## melt-quenched amorphous InGaZnO4 (quench rate 270 K/ps), O atom (bonded to 3 In and 1 Zn; 3.41 Å from the defect) at interstitial H (charge +1; as a hydroxyl; nearest metals Zn at 2.3 Å, Zn at 2.6 Å, In at 2.7 Å, Ga at 2.7 Å and Zn at 2.7 Å)
HSE06 on r²SCAN geometries results
remark: such values missed their lab check; a learned potential made the glass
quadrupole coupling C_Q of ¹⁷O: -1.81 MHz

## amorphous In-Ga-Zn-O (In:Ga:Zn = 1:3:6), O atom (bonded to 2 Ga and 2 Zn; 3.24 Å from the defect) at an O vacancy holding two H (charge +2; as one H on metal and a hydroxyl; the missing O was bonded to 4 Zn; nearest metals Zn at 1.8 Å, Zn at 2.1 Å, Zn at 2.7 Å, Zn at 2.9 Å and Ga at 3.5 Å)
LAK on r²SCAN geometries results
remark: such values missed their lab check; a learned potential made the glass
quadrupole coupling C_Q of ¹⁷O: 3.24 MHz

## amorphous Ga2O3 (a-Ga2O3), O atom (bonded to 3 Ga at 1.83 to 2.01 Å) (the higher in coupling of 2 such), quenched structure 8, no defects
LAK on r²SCAN geometries results
remark: such values missed their lab check; a learned potential made the glass
quadrupole coupling C_Q of ¹⁷O: 4.75 MHz

## amorphous In-Ga mixed oxide with a molar In-to-Ga ratio of 3:1, O atom (bonded to 1 In and 2 Ga; to 2 In and 1 Ga without the defect; 2.36 Å from the defect) at an O vacancy (charge +2; the missing O was bonded to 2 In and 1 Ga; nearest metals In at 2.3 Å, Ga at 2.3 Å, In at 2.4 Å, Ga at 3.2 Å and In at 3.4 Å)
HSE06 on r²SCAN geometries results
remark: such values missed their lab check; a learned potential made the glass; includes a lasting rearrangement of the glass
quadrupole coupling C_Q of ¹⁷O: 5.83 MHz

## amorphous Ga-Zn oxide (Ga:Zn = 1:5), O atom (neighbours Zn at 1.97 Å (which has 4 O), Zn at 1.97 Å (5 O), Zn at 1.98 Å (4 O), Zn at 2.05 Å (5 O); 2.53 Å from the defect) at interstitial H (charge -1; as H on metal; nearest metals Zn at 1.6 Å, Zn at 1.7 Å, Zn at 2.7 Å, Zn at 2.9 Å and Zn at 3.0 Å)
HSE06 on r²SCAN geometries results
remark: such values missed their lab check; a learned potential made the glass; usually not the lowest form at this charge; includes a lasting rearrangement of the glass
quadrupole coupling C_Q of ¹⁷O: 3.06 MHz
field-gradient asymmetry η: 0.54

## amorphous In-Ga-Zn-O (In:Ga:Zn = 4:1:1), O atom (bonded to 1 In, 1 Ga and 1 Zn; 3.17 Å from the defect) at an O vacancy holding one H (charge +1; as H on metal; the missing O was bonded to 2 In, 1 Ga and 1 Zn; nearest metals Ga at 1.6 Å, Zn at 2.1 Å, In at 2.4 Å, In at 2.5 Å and Ga at 3.2 Å)
r2SCAN results
remark: such values missed their lab check; a learned potential made the glass
quadrupole coupling C_Q of ¹⁷O: 5.21 MHz
field-gradient asymmetry η: 0.64

## amorphous Ga-Zn mixed oxide with a molar Ga-to-Zn ratio of 5:1, O atom (bonded to 2 Ga and 1 Zn; 3.00 Å from the defect) at interstitial H (charge -1; as H on metal; nearest metals Ga at 1.5 Å, Ga at 2.5 Å, Ga at 2.8 Å, Ga at 2.9 Å and Ga at 2.9 Å)
HSE06 on r²SCAN geometries results
remark: such values missed their lab check; a learned potential made the glass; usually not the lowest form at this charge; includes a lasting rearrangement of the glass; the sign means little, as η is near 1
quadrupole coupling C_Q of ¹⁷O: 4.81 MHz

## amorphous In-Ga-Zn-O (In:Ga:Zn = 10:1:1), O atom (bonded to 3 In and 1 Zn; 3.04 Å from the defect) at an O vacancy holding two H (charge 0; as two H on metals; the missing O was bonded to 3 In and 1 Ga; nearest metals Ga at 1.8 Å, In at 2.3 Å, In at 2.4 Å, In at 2.5 Å and In at 3.6 Å)
LAK on r²SCAN geometries results
remark: such values missed their lab check; a learned potential made the glass; includes a lasting rearrangement of the glass
quadrupole coupling C_Q of ¹⁷O: 3.18 MHz

## amorphous In-Zn mixed oxide with a molar In-to-Zn ratio of 1:2, O atom (bonded to 4 Zn; to 1 In and 3 Zn without the defect; 3.96 Å from the defect) at interstitial H (charge -1; as a hydroxyl; nearest metals Zn at 2.4 Å, Zn at 2.4 Å, Zn at 2.4 Å, Zn at 2.4 Å and In at 2.5 Å)
HSE06 on r²SCAN geometries results
remark: such values missed their lab check; a learned potential made the glass; it may ionize in a larger cell; metals trap two of the electrons, and in HSE06 such forms are almost never as stable as charge +1
quadrupole coupling C_Q of ¹⁷O: 2.76 MHz

## amorphous In-Zn mixed oxide with a molar In-to-Zn ratio of 1:5, O atom (bonded to 1 In and 3 Zn; 2.94 Å from the defect) at interstitial H (charge -1; as H on metal; nearest metals Zn at 1.7 Å, In at 1.9 Å, Zn at 2.7 Å, Zn at 2.8 Å and Zn at 3.0 Å)
LAK on r²SCAN geometries results
remark: such values missed their lab check; a learned potential made the glass; usually not the lowest form at this charge; includes a lasting rearrangement of the glass; the sign means little, as η is near 1
quadrupole coupling C_Q of ¹⁷O: 1.48 MHz

## amorphous In-Ga-Zn-O (In:Ga:Zn = 1:4:1), O atom (bonded to 3 In and 1 Ga at 1.83 to 2.48 Å), quenched structure 4, no defects
LAK on r²SCAN geometries results
remark: such values missed their lab check; a learned potential made the glass
quadrupole coupling C_Q of ¹⁷O: -2.47 MHz

## amorphous In-Zn oxide (In:Zn = 2:1), O atom (bonded to 4 In at 2.05 to 2.23 Å), defect-free, quenched sample 8
r²SCAN with semicore states results
remark: such values missed their lab check; a learned potential made the glass; the sign means little, as η is near 1
quadrupole coupling C_Q of ¹⁷O: 1.84 MHz